Simulation summary

r²SCAN run on monoclinic Sr2CaIn3Bi6 intermetallic (C2/m) finished: minimum first-shell coordination distance d_min of Sr = 3.502 Å, distance from strontium to the furthest atom in its first coordination sphere = 3.609 Å
r²SCAN run on SrCaAl2Si2O8F2 (C2) finished: minimum first-shell coordination distance d_min of Sr = 2.381 Å, distance from strontium to the furthest atom in its first coordination sphere = 2.631 Å